(111)-oriented SrZrO3/BaZrO3 perovskite superlattice, 2 and 2 cation planes in turn, stress-free | DFT (LDA) (remark: not checked against measurements) | relative energy ΔE referenced to 0.5 perovskite SrZrO3 and 0.5 perovskite BaZrO3 51.5 meV per formula unit